compound, symmetry, case, theory, theoretical width of the largest electronic gap close to E_F [eV], theoretical E_gap (HOMO-LUMO) [eV], total spin moment per cell [μ_B], highest spin moment of any atom [μ_B]
ordered Al2Hf0.5Ti0.5O5, Amm2, "N_O defect (next to 2 Al and 2 Hf), 5% N", B3LYP, 2.579, 2.091, 1, 0.534